First-principles data

| Formula | Symmetry | Method | Mean distance from Ca to its 9 nearest neighbours [Å] | Mean distance from Mg to its 9 nearest neighbours [Å] |
|---|---|---|---|---|
| Ba₂CaMgCd₂P₂As₂ | Cm | r²SCAN | 3.145 | 3.101 |